Calculated properties

Within r²SCAN+D4, GeAs in P6_3mc is found to have a density of 5.31 g/cm³, an energy above competing phases of 81 meV/atom and a states at Fermi level of 0.12 per eV per atom. Experiment gives GeAs (tetragonal high-pressure phase (distorted NaCl), quenched, I4mm) a density of 6.1 g/cm³ (X-ray density).
Cu3Ba2O4Cl2 in I4/mmm was studied in HSE06, where its calculated least direct gap equals 3.22 eV and its density equals 4.64 g/cm³.